Crystal & Space group & Theory & Result \\
\hline
SrMgCu2Ge2 & P-3m1 & r2SCAN meta-GGA & strontium 4d density of states at the Fermi energy per eV per strontium atom 0.49; copper 3d density of states at the Fermi energy per eV per copper atom 0.15; germanium 4s density of states at the Fermi energy per eV per germanium atom 0.021; germanium 4p density of states at the Fermi energy per eV per germanium atom 0.66 \\
Sr2ScPt7P3 & I-4m2, No. 119 & r2SCAN meta-GGA & strontium 4d density of states at the Fermi energy per eV per strontium atom 0.16; scandium 3d density of states at the Fermi energy per eV per scandium atom 0.12; platinum 5d density of states at the Fermi energy per eV per platinum atom 0.30; phosphorus 3p density of states at the Fermi energy per eV per phosphorus atom 0.30 \\
SrCu4P2 & P42/mnm, No. 136 & r2SCAN meta-GGA & strontium 4d density of states at the Fermi energy per eV per strontium atom 0.13; copper 3d density of states at the Fermi energy per eV per copper atom 0.094; phosphorus 3p density of states at the Fermi energy per eV per phosphorus atom 0.26 \\
CuAu2Zn & P4/mmm, No. 123 & r2SCAN meta-GGA & copper 3d density of states at the Fermi energy per eV per copper atom 0.10; gold 5d density of states at the Fermi energy per eV per gold atom 0.068; zinc 3d density of states at the Fermi energy per eV per zinc atom 0.006 \\
CuInSn & C2/m, No. 12 & r2SCAN meta-GGA & copper 3d density of states at the Fermi energy per eV per copper atom 0.081; indium 5s density of states at the Fermi energy per eV per indium atom 0.11; indium 5p density of states at the Fermi energy per eV per indium atom 0.37; tin 5s density of states at the Fermi energy per eV per tin atom 0.091; tin 5p density of states at the Fermi energy per eV per tin atom 0.35 \\
Sc3CuGa5 & P-62m, No. 189 & r2SCAN meta-GGA & scandium 3d density of states at the Fermi energy per eV per scandium atom 0.73; copper 3d density of states at the Fermi energy per eV per copper atom 0.18; gallium 4s density of states at the Fermi energy per eV per gallium atom 0.093; gallium 4p density of states at the Fermi energy per eV per gallium atom 0.23 \\
CaRu4Sn6 & I-42m, No. 121 & r2SCAN meta-GGA & calcium 3d density of states at the Fermi energy per eV per calcium atom 0.33; ruthenium 4d density of states at the Fermi energy per eV per ruthenium atom 0.87; tin 5s density of states at the Fermi energy per eV per tin atom 0.029; tin 5p density of states at the Fermi energy per eV per tin atom 0.31 \\
ZrNb5Ru6 & P2/m, No. 10 & r2SCAN meta-GGA & zirconium 4d density of states at the Fermi energy per eV per zirconium atom 0.21; niobium 4d density of states at the Fermi energy per eV per niobium atom 0.67; ruthenium 4d density of states at the Fermi energy per eV per ruthenium atom 0.42 \\
CaY2Ag3In3 & Amm2, No. 38 & r2SCAN meta-GGA & calcium 3d density of states at the Fermi energy per eV per calcium atom 0.44; yttrium 4d density of states at the Fermi energy per eV per yttrium atom 0.82; silver 4d density of states at the Fermi energy per eV per silver atom 0.046; indium 5s density of states at the Fermi energy per eV per indium atom 0.037; indium 5p density of states at the Fermi energy per eV per indium atom 0.44 \\
Ca3Ag5F12 & P-62m, No. 189 & r2SCAN meta-GGA & silver 4d density of states at the Fermi energy per eV per silver atom 0.62; calcium 3d density of states at the Fermi energy per eV per calcium atom 0.003; fluorine 2p density of states at the Fermi energy per eV per fluorine atom 0.098 \\
Y3Ga5 & Pnma, No. 62 & r2SCAN meta-GGA & yttrium 4d density of states at the Fermi energy per eV per yttrium atom 0.64; gallium 4s density of states at the Fermi energy per eV per gallium atom 0.023; gallium 4p density of states at the Fermi energy per eV per gallium atom 0.30 \\
LaCu2Al3 & Cmcm & r2SCAN meta-GGA & lanthanum 5d density of states at the Fermi energy per eV per lanthanum atom 0.84; lanthanum 4f density of states at the Fermi energy per eV per lanthanum atom 0.090; copper 3d density of states at the Fermi energy per eV per copper atom 0.073; aluminum 3p density of states at the Fermi energy per eV per aluminum atom 0.18 \\
Sc5Ir4Au & P4/mmm, No. 123 & r2SCAN meta-GGA & scandium 3d density of states at the Fermi energy per eV per scandium atom 0.23; iridium 5d density of states at the Fermi energy per eV per iridium atom 0.14; gold 5d density of states at the Fermi energy per eV per gold atom 0.084 \\
Ti2Cu2GeSiAs2 & P-4m2, No. 115 & r2SCAN meta-GGA & titanium 3d density of states at the Fermi energy per eV per titanium atom 0.54; copper 3d density of states at the Fermi energy per eV per copper atom 0.045; germanium 4s density of states at the Fermi energy per eV per germanium atom 0.021; germanium 4p density of states at the Fermi energy per eV per germanium atom 0.11; silicon 3p density of states at the Fermi energy per eV per silicon atom 0.12; arsenic 4s density of states at the Fermi energy per eV per arsenic atom 0.003 \\
Sc4MgPt5 & P4/mmm, No. 123 & r2SCAN meta-GGA & scandium 3d density of states at the Fermi energy per eV per scandium atom 0.46; platinum 5d density of states at the Fermi energy per eV per platinum atom 0.22 \\
Fe2Pt3Zn & P4/mmm & r2SCAN meta-GGA & iron 3d density of states at the Fermi energy per eV per iron atom 0.76; platinum 5d density of states at the Fermi energy per eV per platinum atom 0.21; zinc 3d density of states at the Fermi energy per eV per zinc atom 0.008 \\